Calculated properties

| Compound | Symmetry | Method | Remark | Result |
|---|---|---|---|---|
| SrIn(BF4)F2 | P1 | r²SCAN+rVV10 and r²SCAN | signs depend on the cell's orientation | piezoelectric stress coefficient e$_{21}$ 0.03 C m⁻²; piezoelectric stress coefficient e$_{22}$ 0.07 C m⁻²; piezoelectric stress coefficient e$_{23}$ 0.11 C m⁻²; piezoelectric stress coefficient e$_{24}$ 0.14 C m⁻²; piezoelectric stress coefficient e$_{25}$ -0.12 C m⁻²; piezoelectric stress coefficient e$_{26}$ 0.16 C m⁻² |
| SrCaB5O9Cl·H2O | P1 | r2SCAN meta-GGA | signs depend on the cell's orientation | piezoelectric stress coefficient e$_{21}$ -1.59 C m⁻²; piezoelectric stress coefficient e$_{22}$ 0.71 C m⁻²; piezoelectric stress coefficient e$_{23}$ -0.70 C m⁻²; piezoelectric stress coefficient e$_{24}$ 0.24 C m⁻²; piezoelectric stress coefficient e$_{25}$ 0.09 C m⁻²; piezoelectric stress coefficient e$_{26}$ 0.16 C m⁻² |
| La2Al2GeS8 | Cmc21 | r2SCAN meta-GGA | signs depend on the cell's orientation | piezoelectric stress coefficient e$_{15}$ 0.02 C m⁻²; piezoelectric stress coefficient e$_{24}$ 0.20 C m⁻²; piezoelectric stress coefficient e$_{31}$ 0.03 C m⁻²; piezoelectric stress coefficient e$_{32}$ 0.08 C m⁻²; piezoelectric stress coefficient e$_{33}$ 0.73 C m⁻² |
| Ta3SBr7 | Cm | r²SCAN+rVV10 and r²SCAN | signs depend on the cell's orientation | piezoelectric stress coefficient e$_{11}$ -0.09 C m⁻²; piezoelectric stress coefficient e$_{12}$ 0.10 C m⁻²; piezoelectric stress coefficient e$_{13}$ -0.01 C m⁻²; piezoelectric stress coefficient e$_{15}$ -0.03 C m⁻²; piezoelectric stress coefficient e$_{24}$ -0.05 C m⁻²; piezoelectric stress coefficient e$_{26}$ 0.10 C m⁻² |